Simulation summary

LiHf2O4F (Cmcm) was studied in HSE06, where its enthalpy of formation equals -3.4 eV/atom. W4Co15 (P6_3/m) was studied in r2SCAN, where its compression modulus equals 224 GPa. Within HSE06, BaSi4O9 (P-6c2) is found to have a calculated energy band gap of 6.2 eV. Within r2SCAN, Pd4Be3P (I4/mmm) is found to have an enthalpy of formation of -0.5 eV/atom.